Simulation summary

Calculations on a Zn atom (bonded to 5 O and 1 H; to 5 O without the defect; 1.75 Å from the defect) at interstitial H (charge -1; as H on metal; nearest metals Zn at 1.7 Å, Zn at 1.7 Å, Zn at 1.8 Å, Zn at 2.8 Å and In at 3.2 Å) in amorphous indium-zinc oxide (1:2 In:Zn) with HSE06 on r2SCAN geometries (remark: such values missed their lab check; a learned potential made the glass; it may ionize in a larger cell; usually not the lowest form at this charge) yield a ⁶⁷Zn C_Q of 19.3 MHz.